Calculations on LiIrF6 (No. 148) with r2SCAN yield a spin-orbit-corrected cohesive energy E_coh of 3.78 eV/atom.
Calculations on Cr2Ta2O11 (No. 166) with r²SCAN+rVV10 yield a spin-orbit-corrected cohesive energy E_coh of 6.02 eV/atom.
With r²SCAN+rVV10, we obtain for WS2 (tungsten disulfide) (No. 187) a spin-orbit-corrected cohesive energy E_coh of 5.60 eV/atom. Experiment gives WS2 (P63/mmc) a cohesive energy of 5.71 eV per atom (heats of formation).
With r2SCAN, we obtain for La2Pt2O7 (No. 227) a spin-orbit-corrected cohesive energy E_coh of 5.58 eV/atom.
Calculations on CuTaS3 (No. 62) with r2SCAN yield a spin-orbit-corrected cohesive energy E_coh of 4.96 eV/atom.
With r²SCAN+rVV10, we obtain for HfS2 (R-3m) a spin-orbit-corrected cohesive energy E_coh of 5.95 eV/atom.
With r2SCAN, we obtain for ZnTaO3 (No. 2) a spin-orbit-corrected cohesive energy E_coh of 5.89 eV/atom.
With r2SCAN, we obtain for LiTaO3 (lithium tantalate) (No. 62) a spin-orbit-corrected cohesive energy E_coh of 6.35 eV/atom.
Calculations on PtP2O6 (No. 53) with r2SCAN yield a spin-orbit-corrected cohesive energy E_coh of 5.04 eV/atom.